DFT results

## S substituting for Ru at the Σ5 (210)[001] symmetric tilt grain boundary in RuAl with the CsCl structure, substituting for Ru 2.1 Å from the boundary plane, one solute atom per 1.19 nm²
DFT-r2SCAN results
remark: not checked against measurements
impurity segregation energy with respect to a substitutional lattice site in bulk RuAl (negative if bound): -0.63 eV